Simulation summary

Q: What does MACE-MPA-0 (machine-learned potential) give for Cu<sub>2</sub>AlCo (P4mm)?
A: The elastic tensor component C<sub>44</sub> is 105.5 GPa and the polycrystalline Poisson's ratio ν (Hill average) is 0.346.

Task: estimate the revPBE result for rock-salt VN (Fm-3m) (with the lattice vectors of TiN) (remark: doubtful: the cell's symmetry or starting geometry may have kept it from a lower structure).
Answer: elastic tensor component C<sub>44</sub> 114.5 GPa
Measurements on VN (cubic, Fm-3m) find a C44 of 138 GPa (epitaxial single-crystal film on MgO(001), 1.2 um thick, SAW velocity directional variation).